SevenNet-l3i5 (machine-learned potential) run on ordered GaAs0.75P0.25 (P-43m), neutral Ga on the P site (Ga_P), 32-atom cell, chemical potentials of the pure elements finished: E_form = 1.6 eV
HSE06@PBE run on InGa2Al3P6 (Cm) finished: calculated E_gap = 2.2 eV